Computed values

Task: estimate the PET-OMat-S (machine-learned potential) result for Nb2Sn3 in #64.
Answer: K0 106 GPa

Task: estimate the PET-OMat-S+D3(BJ) (machine-learned potential) result for MgCdZnS3 in #44.
Answer: K0 64 GPa

Q: What does SevenNet-l3i5 (machine-learned potential) give for Cr3Au5 in #65 (remark: not the ground state; doubtful: it relaxed to a cell whose proportions differ from the given one's by over 8%)?
A: The K0 is 128 GPa.

Task: estimate the DFT-PBEsol result for Mg3Y3Au2Ag in #189.
Answer: K0 73 GPa